DFT results

r2SCAN predicts that GdFeB4 (space group Pbam) has a density of states at the Fermi level of 0.20 per eV per atom.
r2SCAN predicts that Gd3CCl3 (space group I4132) has a density of states at the Fermi level of 0.24 per eV per atom.
r2SCAN gives ZrFe3Co3Ga6 (space group P-1) a density of states at the Fermi level of 0.54 per eV per atom.
r2SCAN predicts that Sr6Au5Bi (space group Cmmm, no. 65) has a density of states at the Fermi level of 0.55 per eV per atom.
r2SCAN predicts that Ba2PdGa3Al4 (space group P-4m2) has a density of states at the Fermi level of 0.46 per eV per atom.
r2SCAN predicts that LaPd9Cu3 (space group C2/m, no. 12) has a density of states at the Fermi level of 0.70 per eV per atom.
r2SCAN gives Yb2AmTaO6 (space group P2_1/c, no. 14) a density of states at the Fermi level of 0.86 per eV per atom.
r2SCAN predicts that Ta3WMo8 (space group P1) has a density of states at the Fermi level of 0.43 per eV per atom.
r2SCAN+rVV10 predicts that La2SbTe (space group Pmmn, no. 59) has a density of states at the Fermi level of 0.45 per eV per atom.
r2SCAN gives SrAg2Sn2 (space group P4/nmm) a density of states at the Fermi level of 0.39 per eV per atom.
r2SCAN gives Mn3Co4Al (space group I4/mmm, no. 139) a density of states at the Fermi level of 0.52 per eV per atom.
r2SCAN gives Pd3Te2 (space group R32) a density of states at the Fermi level of 0.34 per eV per atom.
r2SCAN gives Au2ZrAl (space group Fm-3m, no. 225) a density of states at the Fermi level of 0.30 per eV per atom.
r2SCAN+rVV10 predicts that RbSrSnSe3 (space group Cmcm, no. 63) has a density of states at the Fermi level of 0.075 per eV per atom.
r2SCAN gives Y2MgCu2 (space group C2/c, no. 15) a density of states at the Fermi level of 0.73 per eV per atom.
r2SCAN gives Zr2Mn3Ge (space group C2/m) a density of states at the Fermi level of 0.74 per eV per atom.